crystal; system; theory; result
β-Si3N4(10-10) with 4.5 NH2 and 4.5 NH per nm²; recoil ejection of Si(NH2) from the surface, kick along the outward normal to the group Si(NH2) as a whole, which has 3 Si-N bonds to the surface and whose Si lies 2.23 Å below the highest atom, 1.32 nm² cell at 0 K, one trajectory after a recoil of 18.95 eV; r2SCAN molecular dynamics; "instantaneous restoring force experienced by the Si(NH2) moiety at time 65.93 fs 1.51 eV/Å; instantaneous restoring force experienced by the Si(NH2) moiety at time 79.98 fs 1.04 eV/Å; instantaneous restoring force experienced by the Si(NH2) moiety at time 96.18 fs 0.10 eV/Å"
Si(100)-(2×1), with one NH2 and one H on each dimer, and every NH2 on the same side of the row; recoil ejection of Si(NH2) from the surface, one run with Si(NH2) recoiling as a unit at an initial 8.5 eV along the outward normal, bound to the surface by 3 Si–Si bonds, its Si starting 2.25 Å below the uppermost atom, 1.18 nm² supercell at 0 K; r2SCAN molecular dynamics; "instantaneous restoring force experienced by the Si(NH2) moiety at time 107.12 fs 0.68 eV/Å; instantaneous restoring force experienced by the Si(NH2) moiety at time 137.97 fs 0.32 eV/Å"